DFT results

ZrTi2Se6 [R-3], +4.5% (0001) biaxial strain, out-of-plane dimension fixed by GFN1-xTB (tight binding) (remark: doubtful: it relaxed to a cell whose proportions differ from the given one's by over 8%) -> density of states N(E) averaged over approximately E_F ± 0.2 eV 2.018 states/eV per atom, total energy per atom referenced to zero strain 28.77 meV atom⁻¹, avg. in-plane stress (+ = tension) 4.385 GPa
Ba2ZnIn3 [Cm], on the lattice of Ba2MgIn3 by vdW-DF-C09 -> density of states N(E) averaged over approximately E_F ± 0.2 eV 0.518 states/eV per atom
B4N2PAs [P3m1], at 6 GPa by GGA-PBEsol -> density of states N(E) averaged over approximately E_F ± 0.2 eV 0.088 states/eV per atom
Ir4Ni [R-3m] by rev-vdW-DF2 -> density of states N(E) averaged over approximately E_F ± 0.2 eV 1.191 states/eV per atom
Mg2YAu2 [I4/mmm] by MS0 -> density of states N(E) averaged over approximately E_F ± 0.2 eV 0.494 states/eV per atom
PdCuZn4 [C2/m] by vdW-DF-cx -> density of states N(E) averaged over approximately E_F ± 0.2 eV 0.276 states/eV per atom
TaZrC2 [R3m], on the lattice of TaNbC2 by GGA-PBEsol -> density of states N(E) averaged over approximately E_F ± 0.2 eV 0.443 states/eV per atom, avg. Fermi velocity v_F 3.770 10⁵ m/s, intraband plasma frequency ω_p (isotropic average) 4.079 eV, intraband plasma frequency ω_p (E ∥ ab) 4.477 eV, ħω_p,c 3.136 eV, direction-averaged resistivity scaling figure of merit (ρ_0λ) 12.18 10⁻¹⁶ Ω m²
LuGeBi [Cmcm] by HSEsol -> density of states N(E) averaged over approximately E_F ± 0.2 eV 0.345 states/eV per atom